Calculations on Sr₃In₂Ge₄ (C2/m) with r²SCAN yield a density of 5.393 g/cm³, a mean distance to the nearest neighbour of 2.842 Å, a lattice constant a of 12.91 Å, a lattice constant b of 4.314 Å, a lattice constant c of 9.302 Å and a β of the conventional cell of 111.5 °. Experimentally, Pb2UP2O10 (P-1) has a density of 6.29 g/cm³ (anhydrous parsonite). With r²SCAN, we obtain for Pb₂UP₂O₁₀ (C2/m) a density of 6.019 g/cm³, a mean distance to the nearest neighbour of 1.703 Å, a lattice constant a of 11.84 Å, a lattice constant b of 5.387 Å, a lattice constant c of 7.827 Å and a β of the conventional cell of 104.9 °. Calculations on Hg₅Al₂ (I4/mmm) (at 2.5 GPa) with r²SCAN yield a density of 11.93 g/cm³, a mean distance to the nearest neighbour of 2.985 Å and a mean distance from the Hg site to its 14 nearest neighbours of 3.285 Å. Calculations on Hg₃Zn₃S₄Te₂ (P3m1) with r²SCAN yield a density of 6.408 g/cm³, a mean distance to the nearest neighbour of 2.472 Å, a lattice constant a of 4.122 Å, a lattice constant c of 20.81 Å and a mean distance from the Hg site to its 4 nearest neighbours of 2.678 Å.